| Crystal | Symmetry | Case | Method | Remark | Specific surface energy [J m⁻²] |
|---|---|---|---|---|---|
| Li<sub>2</sub>MgSiO<sub>4</sub> | I-4, no. 82 | (213) slab | r2SCAN | may be polar | 1.48 |